Calculated properties

crystal	functional	remark	result
Pt_S in free-standing monolayer 1T-HfS2	r2SCAN+rVV10	not checked against measurements	formation energy of the neutral defect with fcc Pt and α-S as references 2.54 eV
Ni adatom, S side, on free-standing monolayer Janus 2H-MoSSe	HSE06 hybrid DFT	a hybrid suits the metal reservoir poorly; not checked against measurements	neutral defect formation energy referenced to fcc Ni 1.42 eV
F at the Se site of monolayer SnSe in its puckered, phosphorene-type phase (free-standing)	rev-vdW-DF2	a carrier spreads over the cell; its spin or shape changed in this method; a lower bound, as the guest's own compounds aren't counted; not checked against measurements	ΔE_f, neutral charge state, Sn-rich, F supplied by F2 gas -2.36 eV; ΔE_f, neutral charge state, Se-rich, F supplied by F2 gas -1.67 eV
4% biaxially tensile-strained free-standing ML 2H-MoS2 containing one F_S defect	rev-vdW-DF2	a lower bound, as the guest's own compounds aren't counted; not checked against measurements	ΔE_f, neutral charge state, Mo-rich, F supplied by F2 gas -1.60 eV; ΔE_f, neutral charge state, S-rich, F supplied by F2 gas -0.33 eV
yttrium adatom on free-standing single-layer 1T-PtSe2	HSE06 hybrid DFT	depends on the cell's size; the same atoms are lower as another defect; a hybrid suits the metal reservoir poorly; not checked against measurements	formation enthalpy of the neutral defect relative to hcp Y -0.63 eV
4% biaxially tensile-strained free-standing ML 2H-WSe2 containing one Mo_W defect	r2SCAN+rVV10	a lower bound, as the guest's own compounds aren't counted; not checked against measurements	energy of formation when neutral, tungsten-rich, taking molybdenum from its bcc crystal -0.47 eV; energy of formation when neutral, selenium-rich, taking molybdenum from its bcc crystal -1.95 eV
substitutional Os on the Pd site in a freestanding pentagonal PdSe2 monolayer	rev-vdW-DF2	a lower bound, as the guest's own compounds aren't counted; not checked against measurements	uncharged-defect formation energy (Se-rich, μ_Os from bulk hcp Os) 2.60 eV; uncharged-defect formation energy (Pd-rich, μ_Os from bulk hcp Os) 2.99 eV
Zn on In's site beside a vacancy of Se in free-standing monolayer InSe	rev-vdW-DF2	a lower bound, as the guest's own compounds aren't counted; not checked against measurements	uncharged-defect formation energy (In-rich, μ_Zn from bulk hcp Zn) 1.48 eV; uncharged-defect formation energy (Se-rich, μ_Zn from bulk hcp Zn) 1.48 eV
Sb on Se's site in free-standing monolayer 1T-SnSe2	HSE06 hybrid DFT	depends on the cell's size; a lower bound, as the guest's own compounds aren't counted; not checked against measurements	E_form (neutral, Sn-rich, solid Sb reservoir) 1.02 eV; E_form (neutral, Se-rich, solid Sb reservoir) 1.62 eV
OH on As's site in free-standing monolayer arsenene (buckled honeycomb)	HSE06 hybrid DFT	depends on the cell's size; not checked against measurements	formation energy when neutral (from O2 gas, H2 gas and solid As) -0.57 eV; formation energy of the neutral defect, with As referenced to the monolayer and other species to their elemental phases -0.59 eV
single Fe atom adsorbed on a suspended 2H-MoSe2 monolayer	rev-vdW-DF2	not checked against measurements	formation energy of the neutral defect relative to bulk bcc Fe 3.17 eV
Y on B's site in free-standing monolayer h-BN	rev-vdW-DF2	depends on the cell's size; a lower bound, as the guest's own compounds aren't counted; not checked against measurements	uncharged-defect formation energy (B-rich, μ_Y from bulk hcp Y) 2.69 eV; uncharged-defect formation energy (N-rich, μ_Y from bulk hcp Y) 0.14 eV
Ti on W's site in free-standing monolayer 2H-WTe2	HSE06 hybrid DFT	not checked against measurements	uncharged-defect formation energy (μ_Ti from hcp Ti, μ_W from bcc W) -1.15 eV
4% biaxially tensile-strained free-standing ML 2H-WS2 containing one P_S defect	HSE06 hybrid DFT	a lower bound, as the guest's own compounds aren't counted; not checked against measurements	charge-neutral formation energy, W-rich limit, P from black phosphorus 0.54 eV; charge-neutral formation energy, S-rich limit, P from black phosphorus 1.83 eV
Cl_ads on free-standing monolayer puckered GeSe	HSE06 hybrid DFT	not checked against measurements	E_form (neutral, from Cl2 gas) -0.66 eV